Computed values

At the DD-RSH-CAM level, orthorhombic Cu₂SiS₂Se (space group Imm2, orthorhombic) shows a calculated band gap of 1.66 eV.
At the HSE06 level, NbTi (space group Cmmm) shows an electronic density of states near the Fermi level (within about 0.2 eV) of 1.270 states/eV per atom and a Fermi-surface average of vF of 4.205 10⁵ m/s.
At the N12-SX level, cubic HfCo₃B (space group Pm3̄m, cubic) shows a calculated band gap of 0.00 eV.
According to PBEsol, cubic Y₆Al₂C (space group Fm3̄m, cubic) (remark: without LO-TO splitting) has a highest-frequency Γ mode without LO–TO splitting of 452 cm⁻¹.
According to PBE0, monoclinic Cs₂Rb₃KAt₆ (space group Cm, monoclinic) (remark: doubtful: it includes the strain energy of another functional's geometry) has a formation energy referenced to the P3̄m1 phases of CsK₂At₃ and CsRb₂At₃ of 0.854 meV per atom.
According to r2SCAN, tetragonal Pb₃ZnSe₄ (space group P4/mmm, tetragonal) has a volume of 27.4 Å³ per atom.
According to PBEsol, rhombohedral CdB₂SiO₆ (space group R3̄, rhombohedral) has a conduction-band effective mass of 0.57 mₑ.
According to r2SCAN, cubic OsPdBi (space group F4̄3m, cubic) has a formation energy per atom of 0.82 eV/atom.
At the r2SCAN+D3(BJ) level, monoclinic SiSSe (space group C2/m, monoclinic) (pressurized to 2 GPa) shows a volume of 23.5 Å³ per atom.
According to PBEsol, La2ScInN4 (space group P4/mmm) has a C44 of 83.80 GPa, a νH of 0.289, a longitudinal wave speed cL in a polycrystal of 5.965 km/s, an isotropic aggregate VS of 3.250 km/s and a θD from the mean sound velocity of 433.6 K.
According to r2SCAN, tetragonal CuHg₂InSe₄ (space group I4̄, tetragonal) (-0.5% equibiaxial strain in (001)) has an elastic strain energy of 0.197 meV per atom and an average of the two in-plane principal stresses (tension taken as positive) of -0.244 GPa.
According to PBE0+SOC, Be2Zn3S2Te3 (space group R3m) has a calculated band gap of 1.93 eV.
At the HISS level, trigonal PbRuTeO₆ (space group P312, trigonal) (+2% equibiaxial strain in (0001)) shows a calculated band gap of 2.96 eV.
At the HSE06+D3(BJ) level, monoclinic ZrSeS₄ (space group P2/m, monoclinic) shows a conduction-band effective mass of 0.22 mₑ.
According to r2SCAN, weberite-type La₃TaO₇ (-1% uniaxial strain parallel to [100]) (remark: without LO-TO splitting) has a highest-frequency Γ mode without LO–TO splitting of 840 cm⁻¹.
According to PBE0, trigonal CsGeSbI₆ (space group P312, trigonal) (pressurized to 1 GPa) (remark: without LO-TO splitting) has a highest-frequency Γ mode without LO–TO splitting of 168 cm⁻¹.
At the PBEsol level, tetragonal LiYSe₂ (space group I4₁/amd, tetragonal) (remark: without LO-TO splitting) shows a highest-frequency Γ mode without LO–TO splitting of 196 cm⁻¹.
According to PBEsol, tetragonal Ta₅Fe (space group P4/mmm, tetragonal) (+2.4% equibiaxial strain in (100)) has a volume of 16.7 Å³ per atom.
At the LDA level, cubic Na₃TeF (space group Pm3̄m, cubic) (+2.4% uniaxial strain parallel to [111]) shows a calculated band gap of 1.89 eV.
At the PET-OMat-S (machine-learned potential) level, hexagonal Nb₄SiGeC₂ (space group P6̄m2, hexagonal) (remark: without LO-TO splitting) shows a highest-frequency Γ mode without LO–TO splitting of 599 cm⁻¹.
At the r2SCAN level, monoclinic SiGe₅N₈ (space group Cc, monoclinic) shows a ⟨ε∞⟩ of 4.642 and a directionally averaged long-wavelength refractive index of 2.155.
At the HLE17 level, rhombohedral MgZrN₂ (space group R3̄m, rhombohedral) (+1% equibiaxial strain in (0001)) shows a calculated band gap of 1.47 eV.
At the LAK level, MgTiRhIn (space group F-43m) shows a conduction-band effective mass of 1.17 mₑ.
According to r2SCAN+D3(BJ), tetragonal Na₂CdSiSe₄ (space group I4̄, tetragonal) has a calculated band gap of 2.61 eV.